Simulation summary

wurtzite Al0.67Sc0.33N(0001) thin-film capacitor with its top and bottom W(110) electrodes shorted together, 8 cation planes thick, ordered alloy with zigzag chains of the rarer cation, bcc W strained to fit the film, abrupt single-domain model, with 1 N added for each outermost cation at its top interface, polarized toward the top interface, at the interface that the polarization points toward by r²SCAN+rVV10 (remark: not checked against measurements) -> distance from the film's outermost cations to the electrode's first plane 3.14 Å, buckling of the electrode's first plane 0.31 Å, Bader charge of the nearer half of the electrode 10.29 e/nm², mean Bader charge of the film's outermost N -1.83 e, greatest height of the film's N beyond its outermost cations 2.34 Å
(001)-oriented polar orthorhombic Hf0.5Zr0.5O2 film (space group Pca2_1) between two short-circuited RuAl(110) electrodes, 8 cation planes thick, ordered alloy, CsCl-type RuAl strained to fit the film, abrupt single-domain model, polarization counted from cubic fluorite, with 1/2 F added for each outermost cation at its top interface, polarized toward the top interface, at the interface that the polarization points away from by r²SCAN+rVV10 (remark: not checked against measurements) -> distance from the film's outermost cations to the electrode's first plane 2.74 Å, buckling of the electrode's first plane 0.27 Å, Bader charge of the nearer half of the electrode 4.06 e/nm², mean Bader charge of the film's outermost O -1.39 e, greatest height of the film's O beyond its outermost cations 1.58 Å
(001)-oriented tetragonal PbZr0.5Ti0.5O3 film (P4mm) sandwiched between shorted oxygen-terminated IrO2(101) electrodes, 11 cation planes thick, ending in (Zr,Ti)O2, ordered alloy, rutile IrO2 strained to fit the film, abrupt single-domain model, at the interface that the polarization points toward by r²SCAN+rVV10 (remark: not checked against measurements; the electrode is strained by up to 5.9%; an electrode reconstructed; the film reconstructed here) -> distance from the film's outermost cations to the electrode's first plane 1.62 Å, buckling of the electrode's first plane 0.36 Å, Bader charge of the nearer half of the electrode -2.31 e/nm², mean Bader charge of the film's outermost O -1.21 e, greatest height of the film's O beyond its outermost cations 0.53 Å
a shorted capacitor of polar (Pca21) Hf0.5Zr0.5O2 (001) between W(110) electrodes, 8 cation planes thick, ordered alloy, bcc W strained to fit the film, abrupt single-domain model, polarization counted from cubic fluorite, with Ru in place of the metal of the electrode's first plane at its top interface, polarized away from the top interface, at the interface that the polarization points toward by r²SCAN+rVV10 (remark: not checked against measurements) -> distance from the film's outermost cations to the electrode's first plane 2.57 Å, buckling of the electrode's first plane 0.33 Å, Bader charge of the nearer half of the electrode 0.05 e/nm², mean Bader charge of the film's outermost O -1.26 e, greatest height of the film's O beyond its outermost cations 0.92 Å
short-circuited Mo(110)/ZrO2(001)/Mo(110) capacitor with a polar Pca2_1 film, 8 cation planes thick, bcc Mo strained to fit the film, abrupt single-domain model, polarization counted from cubic fluorite, with 1/2 F added for each outermost cation at its top interface, polarized away from the top interface, at the interface that the polarization points away from by r²SCAN+rVV10 (remark: not checked against measurements) -> distance from the film's outermost cations to the electrode's first plane 3.01 Å, buckling of the electrode's first plane 0.41 Å, Bader charge of the nearer half of the electrode 4.71 e/nm², mean Bader charge of the film's outermost F -0.79 e, mean Bader charge of the film's outermost O -1.23 e, greatest height of the film's F beyond its outermost cations 1.33 Å